Computed values

2H-MoS2 (P63/mmc) substitutionally doped with antimony to 3.7×10²⁰ cm⁻³ (1% of the sulfur sites), charge-neutral periodic doped supercell of the layered bulk, at the pristine r2SCAN+rVV10 lattice parameters by r2SCAN on r2SCAN+rVV10 geometries (remark: the same calculation in HSE06 missed its lab check) → change in m_opt with SOC relative to without SOC (undoped host, RBA, matched hole density) 0.0 %
zinc and titanium co-doped Al0.67Sc0.33N, hexagonal BN-like polymorph with planarity enforced, 2.08% and 2.08% of cation sites respectively, fully relaxed Al30Sc16TiZnN48 supercell, one special quasi-random structure by r2SCAN+rVV10 → effective coordination number of Ti 4.8, average bond distance of Ti to its bonded neighbors 1.996 Å, effective coordination number of N 4.5, average bond distance of N to its bonded neighbors 2.016 Å